Computed values

With r2SCAN with half a core hole, we obtain for a hydroxyl's O at interstitial H (charge +1) in amorphous InGaZnO4 (cooled at 270 K/ps) (remark: such values missed their lab check; a learned potential made the glass; some sites include a lasting rearrangement of the glass) a shift of the onset of the O K-edge absorption (relative to the same atom without the defect, mean over the 3 sites where it's bonded to 2 In and 1 Zn) of 2.17 eV, a shift of the onset of the O K-edge absorption (relative to the same atom without the defect, mean over the 3 sites where it's bonded to 1 In and 1 Ga) of 2.20 eV, a shift of the onset of the O K-edge absorption (relative to the same atom without the defect, mean over the 3 sites where it's bonded to 1 In, 1 Ga and 1 Zn) of 1.88 eV, a shift of the centroid of the O K-edge absorption (relative to the same atom without the defect, mean over 16 sites) of 1.46 eV, a shift of the centroid of the O K-edge absorption (relative to the same atom without the defect, lowest of 16 sites) of 0.82 eV and a shift of the centroid of the O K-edge absorption (relative to the same atom without the defect, highest of 16 sites) of 2.02 eV. Calculations on an O atom (neighbours Zn at 1.95 Å (which has 4 O), Zn at 1.98 Å (4 O), Zn at 1.99 Å (3 O), Zn at 2.00 Å (4 O); 2.34 Å from the defect) at an O vacancy (charge 0; the missing O was bonded to 1 In and 3 Zn; nearest metals In at 1.5 Å, Zn at 1.8 Å, Zn at 1.9 Å, Zn at 2.6 Å and Zn at 3.0 Å) in amorphous 5:1:6 indium-gallium-zinc oxide with r2SCAN with a full core hole (remark: such values missed their lab check; a learned potential made the glass) yield a shift of the onset of the O K-edge absorption (relative to the same atom without the defect) of -0.05 eV and a shift of the centroid of the O K-edge absorption (relative to the same atom without the defect) of -0.40 eV. Calculations on an O atom (of a hydroxyl; neighbours In at 2.17 Å (which has 5 O), Zn at 2.26 Å (6 O), In at 2.27 Å (5 O); H at 0.971 Å; 0.97 Å from the defect) at interstitial H (charge +1; as a hydroxyl; nearest metals In at 2.5 Å, In at 2.6 Å, Zn at 2.7 Å, In at 2.8 Å and Zn at 2.8 Å) in amorphous 1:1:2 indium-gallium-zinc oxide with r2SCAN with a full core hole (remark: such values missed their lab check; a learned potential made the glass) yield a shift of the onset of the O K-edge absorption (relative to the same atom without the defect) of 1.87 eV and a shift of the centroid of the O K-edge absorption (relative to the same atom without the defect) of 0.92 eV. With r2SCAN with a full core hole, we obtain for an O atom (of a hydroxyl; neighbours Zn at 1.99 Å (which has 4 O), In at 2.13 Å (5 O), Zn at 2.41 Å (5 O); H at 1.000 Å; 1.0 Å from the defect) at interstitial H (charge +1; as a hydroxyl; nearest metals Zn at 2.4 Å, Zn at 2.4 Å, In at 2.6 Å, Zn at 2.8 Å and Zn at 2.9 Å) in amorphous 3:1:1 indium-gallium-zinc oxide (remark: such values missed their lab check; a learned potential made the glass) a shift of the onset of the O K-edge absorption (relative to the same atom without the defect) of 1.69 eV and a shift of the centroid of the O K-edge absorption (relative to the same atom without the defect) of 1.04 eV. Calculations on an O atom (of a hydroxyl; neighbours Ga at 1.85 Å (which has 5 O), Ga at 2.04 Å (5 O); H at 0.982 Å; 0.98 Å from the defect) at interstitial H (charge +1; as a hydroxyl; nearest metals Zn at 2.4 Å, Ga at 2.4 Å, Ga at 2.5 Å, Ga at 2.5 Å and Zn at 2.6 Å) in amorphous 1:3:6 indium-gallium-zinc oxide with r2SCAN with half a core hole (remark: such values missed their lab check; a learned potential made the glass; includes a lasting rearrangement of the glass) yield a shift of the onset of the O K-edge absorption (relative to the same atom without the defect) of 2.55 eV and a shift of the centroid of the O K-edge absorption (relative to the same atom without the defect) of 1.41 eV. With r2SCAN with a full core hole, we obtain for the O atom (of those within 4 Å) whose 1s level changes most at an O vacancy (charge +2) in amorphous 10:1:1 indium-gallium-zinc oxide (remark: such values missed their lab check; a learned potential made the glass; some sites aren't minima in HSE06; some sites include a lasting rearrangement of the glass) a shift of the onset of the O K-edge absorption (relative to the same atom without the defect, mean over 16 sites) of -0.15 eV, a shift of the onset of the O K-edge absorption (relative to the same atom without the defect, lowest of 16 sites) of -0.89 eV, a shift of the onset of the O K-edge absorption (relative to the same atom without the defect, highest of 16 sites) of 0.29 eV, a scatter (1σ) of the shift of the onset of the O K-edge absorption (over 16 sites) of 0.38 eV, a shift of the onset of the O K-edge absorption (relative to the same atom without the defect, mean over the 3 sites where it's bonded to 3 In and 1 Zn) of 0.01 eV and a shift of the onset of the O K-edge absorption (relative to the same atom without the defect, mean over the 6 sites where it's bonded to 4 In) of -0.11 eV. Calculations on an O atom (neighbours Ga at 1.86 Å (which has 5 O), Zn at 1.87 Å (4 O), In at 2.05 Å (5 O); 2.51 Å from the defect) at an O vacancy (charge +2; the missing O was bonded to 2 In and 2 Zn; nearest metals Zn at 2.2 Å, Zn at 2.4 Å, In at 2.5 Å, In at 2.7 Å and Ga at 2.9 Å) in amorphous 2:1:1 indium-gallium-zinc oxide with LAK with a full core hole on r2SCAN geometries (remark: such values missed their lab check; a learned potential made the glass; includes a lasting rearrangement of the glass) yield a shift of the onset of the O K-edge absorption (relative to the same atom without the defect) of 0.34 eV and a shift of the centroid of the O K-edge absorption (relative to the same atom without the defect) of 0.28 eV. Calculations on an O atom (of a hydroxyl; neighbours Ga at 2.02 Å (which has 5 O), Zn at 2.07 Å (4 O), In at 2.48 Å (6 O); H at 0.979 Å; 0.98 Å from the defect) at interstitial H (charge +1; as a hydroxyl; nearest metals Ga at 2.5 Å, Zn at 2.6 Å, In at 2.8 Å, In at 2.8 Å and In at 3.0 Å) in amorphous 2:2:1 indium-gallium-zinc oxide with LAK with a full core hole on r2SCAN geometries (remark: such values missed their lab check; a learned potential made the glass) yield a shift of the onset of the O K-edge absorption (relative to the same atom without the defect) of 2.14 eV and a shift of the centroid of the O K-edge absorption (relative to the same atom without the defect) of 0.71 eV. Calculations on an O atom (neighbours Zn at 1.92 Å (which has 4 O), In at 2.18 Å (6 O), In at 2.23 Å (5 O), In at 2.38 Å (3 O); 3.76 Å from the defect) at an O vacancy (charge 0; the missing O was bonded to 2 In and 1 Zn; nearest metals In at 1.7 Å, Zn at 2.0 Å, In at 2.2 Å, In at 3.1 Å and Zn at 3.8 Å) in a-InZnO (In:Zn = 1:1) with r2SCAN with half a core hole (remark: such values missed their lab check; a learned potential made the glass) yield a shift of the onset of the O K-edge absorption (relative to the same atom without the defect) of -0.30 eV and a shift of the centroid of the O K-edge absorption (relative to the same atom without the defect) of -0.13 eV. Calculations on an O atom (neighbours In at 2.09 Å (which has 6 O), In at 2.11 Å (6 O), In at 2.24 Å (5 O), In at 2.26 Å (6 O); 3.19 Å from the defect) at an O vacancy (charge +2; the missing O was bonded to 1 In and 2 Ga; nearest metals Ga at 1.9 Å, In at 2.5 Å, Ga at 2.7 Å, In at 3.4 Å and Ga at 3.5 Å) in a-InGaO (In:Ga = 1:1) with r2SCAN with a full core hole (remark: such values missed their lab check; a learned potential made the glass; includes a lasting rearrangement of the glass) yield a shift of the onset of the O K-edge absorption (relative to the same atom without the defect) of 0.17 eV and a shift of the centroid of the O K-edge absorption (relative to the same atom without the defect) of 0.28 eV. With LAK with a full core hole on r2SCAN geometries, we obtain for an O atom (neighbours Ga at 1.86 Å (which has 4 O), Zn at 1.94 Å (4 O), In at 2.21 Å (5 O); 2.61 Å from the defect) at an O vacancy (charge +2; the missing O was bonded to 2 In and 2 Zn; nearest metals Zn at 2.4 Å, In at 2.4 Å, In at 2.4 Å, Zn at 2.9 Å and Zn at 3.4 Å) in amorphous 1:1:4 indium-gallium-zinc oxide (remark: such values missed their lab check; a learned potential made the glass) a shift of the onset of the O K-edge absorption (relative to the same atom without the defect) of -0.38 eV and a shift of the centroid of the O K-edge absorption (relative to the same atom without the defect) of -0.22 eV. Calculations on an O atom (neighbours Ga at 1.91 Å (which has 4 O), Zn at 2.04 Å (4 O), In at 2.14 Å (5 O), In at 2.21 Å (6 O); 3.8 Å from the defect) at an O vacancy (charge +2; the missing O was bonded to 2 In, 1 Ga and 1 Zn; nearest metals Ga at 2.3 Å, In at 2.3 Å, In at 2.5 Å, Zn at 2.7 Å and In at 3.6 Å) in amorphous In-Ga-Zn oxide (In:Ga:Zn = 4:1:1) with r2SCAN with a full core hole (remark: such values missed their lab check; a learned potential made the glass; includes a lasting rearrangement of the glass) yield a shift of the onset of the O K-edge absorption (relative to the same atom without the defect) of 0.40 eV and a shift of the centroid of the O K-edge absorption (relative to the same atom without the defect) of -0.05 eV. With LAK with a full core hole on r2SCAN geometries, we obtain for an O atom (of a hydroxyl; neighbours Zn at 2.25 Å (which has 5 O), In at 2.33 Å (6 O), In at 2.48 Å (5 O); H at 0.969 Å; 0.97 Å from the defect) at interstitial H (charge +1; as a hydroxyl; nearest metals Zn at 2.6 Å, In at 2.8 Å, Zn at 2.8 Å, In at 2.9 Å and Ga at 3.0 Å) in amorphous 5:1:3 indium-gallium-zinc oxide (remark: such values missed their lab check; a learned potential made the glass; includes a lasting rearrangement of the glass) a shift of the onset of the O K-edge absorption (relative to the same atom without the defect) of 1.97 eV and a shift of the centroid of the O K-edge absorption (relative to the same atom without the defect) of 0.71 eV. Calculations on an O atom (of a hydroxyl; neighbours Ga at 1.88 Å (which has 4 O), Ga at 1.99 Å (5 O); H at 0.983 Å; 0.98 Å from the defect) at interstitial H (charge +1; as a hydroxyl; nearest metals Ga at 2.4 Å, Ga at 2.5 Å, Ga at 2.7 Å, Ga at 3.1 Å and Ga at 3.3 Å) in amorphous Ga₂O₃ with r2SCAN with a full core hole (remark: such values missed their lab check; a learned potential made the glass; includes a lasting rearrangement of the glass) yield a shift of the onset of the O K-edge absorption (relative to the same atom without the defect) of 1.50 eV and a shift of the centroid of the O K-edge absorption (relative to the same atom without the defect) of 0.80 eV. Calculations on an O atom (neighbours Zn at 2.05 Å (which has 4 O), Zn at 2.05 Å (4 O), Zn at 2.13 Å (3 O), In at 2.16 Å (5 O); 1.91 Å from the defect) at an O vacancy (charge 0; the missing O was bonded to 1 In and 3 Zn; nearest metals Zn at 1.4 Å, Zn at 1.8 Å, In at 2.0 Å, Zn at 2.5 Å and Zn at 3.1 Å) in a-InZnO (In:Zn = 1:3) with LAK with a full core hole on r2SCAN geometries (remark: such values missed their lab check; a learned potential made the glass; the structure isn't a minimum in HSE06) yield a shift of the onset of the O K-edge absorption (relative to the same atom without the defect) of -0.94 eV and a shift of the centroid of the O K-edge absorption (relative to the same atom without the defect) of -0.07 eV. Calculations on an O atom (neighbours Ga at 1.82 Å (which has 4 O), Zn at 1.87 Å (4 O), Ga at 1.88 Å (3 O); 3.06 Å from the defect) at an O vacancy (charge 0; the missing O was bonded to 3 Ga; nearest metals Ga at 1.4 Å, Ga at 1.7 Å, Ga at 1.9 Å, Zn at 3.5 Å and Zn at 3.5 Å) in amorphous 1:3:2 indium-gallium-zinc oxide with r2SCAN with a full core hole (remark: such values missed their lab check; a learned potential made the glass) yield a shift of the onset of the O K-edge absorption (relative to the same atom without the defect) of -0.54 eV and a shift of the centroid of the O K-edge absorption (relative to the same atom without the defect) of 0.10 eV. With r2SCAN with half a core hole, we obtain for an O atom (neighbours Zn at 2.04 Å (which has 4 O), In at 2.16 Å (5 O), In at 2.25 Å (5 O), In at 2.27 Å (6 O); 2.88 Å from the defect) at an O vacancy (charge 0; the missing O was bonded to 2 In and 2 Ga; nearest metals Ga at 1.5 Å, Ga at 1.9 Å, In at 2.4 Å, In at 2.5 Å and Zn at 3.5 Å) in amorphous In-Ga-Zn oxide (In:Ga:Zn = 4:2:3) (remark: such values missed their lab check; a learned potential made the glass; it may ionize in a larger cell) a shift of the onset of the O K-edge absorption (relative to the same atom without the defect) of -0.24 eV and a shift of the centroid of the O K-edge absorption (relative to the same atom without the defect) of -0.21 eV. With LAK with a full core hole on r2SCAN geometries, we obtain for an O atom (neighbours Ga at 1.95 Å (which has 4 O), Zn at 2.09 Å (4 O), In at 2.13 Å (5 O), In at 2.28 Å (6 O); 2.47 Å from the defect) at an O vacancy (charge +2; the missing O was bonded to 3 In; nearest metals In at 2.2 Å, In at 2.9 Å, In at 3.0 Å, Zn at 3.1 Å and Ga at 3.6 Å) in amorphous 2:1:2 indium-gallium-zinc oxide (remark: such values missed their lab check; a learned potential made the glass) a shift of the onset of the O K-edge absorption (relative to the same atom without the defect) of -0.33 eV and a shift of the centroid of the O K-edge absorption (relative to the same atom without the defect) of -0.16 eV. With LAK with a full core hole on r2SCAN geometries, we obtain for an O atom (neighbours Ga at 1.80 Å (which has 4 O), In at 2.16 Å (6 O), In at 2.18 Å (5 O); 2.98 Å from the defect) at an O vacancy (charge +2; the missing O was bonded to 2 In and 1 Ga; nearest metals In at 2.5 Å, In at 2.6 Å, Ga at 2.9 Å, Ga at 3.1 Å and In at 3.5 Å) in a-InGaO (In:Ga = 3:1) (remark: such values missed their lab check; a learned potential made the glass) a shift of the onset of the O K-edge absorption (relative to the same atom without the defect) of -0.28 eV and a shift of the centroid of the O K-edge absorption (relative to the same atom without the defect) of 0.06 eV. With r2SCAN with half a core hole, we obtain for the O atom (of those within 4 Å) whose 1s level changes most at an O vacancy (charge +2) in amorphous In₂O₃ (remark: such values missed their lab check; a learned potential made the glass; some sites aren't minima in HSE06; some sites include a lasting rearrangement of the glass) a shift of the onset of the O K-edge absorption (relative to the same atom without the defect, mean over 16 sites) of -0.22 eV, a shift of the onset of the O K-edge absorption (relative to the same atom without the defect, lowest of 16 sites) of -0.71 eV, a shift of the onset of the O K-edge absorption (relative to the same atom without the defect, highest of 16 sites) of 0.15 eV, a scatter (1σ) of the shift of the onset of the O K-edge absorption (over 16 sites) of 0.30 eV, a shift of the onset of the O K-edge absorption (relative to the same atom without the defect, mean over the 9 sites where it's bonded to 3 In) of -0.25 eV and a shift of the onset of the O K-edge absorption (relative to the same atom without the defect, mean over the 7 sites where it's bonded to 4 In) of -0.19 eV. With r2SCAN with half a core hole, we obtain for an O atom (of a hydroxyl; neighbours In at 2.21 Å (which has 6 O), In at 2.25 Å (5 O); H at 0.977 Å; 0.98 Å from the defect) at interstitial H (charge +1; as a hydroxyl; nearest metals Ga at 2.4 Å, In at 2.6 Å, In at 2.7 Å, In at 2.9 Å and In at 3.0 Å) in amorphous 1:2:1 indium-gallium-zinc oxide (remark: such values missed their lab check; a learned potential made the glass) a shift of the onset of the O K-edge absorption (relative to the same atom without the defect) of 1.45 eV and a shift of the centroid of the O K-edge absorption (relative to the same atom without the defect) of 1.39 eV. Calculations on a hydroxyl's O at interstitial H (charge +1) in amorphous In-Ga-Zn oxide (In:Ga:Zn = 3:1:2) with r2SCAN with half a core hole (remark: such values missed their lab check; a learned potential made the glass; some sites include a lasting rearrangement of the glass) yield a shift of the onset of the O K-edge absorption (relative to the same atom without the defect, mean over 16 sites) of 2.10 eV, a shift of the onset of the O K-edge absorption (relative to the same atom without the defect, lowest of 16 sites) of 1.00 eV, a shift of the onset of the O K-edge absorption (relative to the same atom without the defect, highest of 16 sites) of 2.52 eV, a scatter (1σ) of the shift of the onset of the O K-edge absorption (over 16 sites) of 0.40 eV, a shift of the onset of the O K-edge absorption (relative to the same atom without the defect, mean over the 6 sites where it's bonded to 2 In and 1 Zn) of 2.09 eV and a shift of the onset of the O K-edge absorption (relative to the same atom without the defect, mean over the 3 sites where it's bonded to 3 In) of 2.39 eV.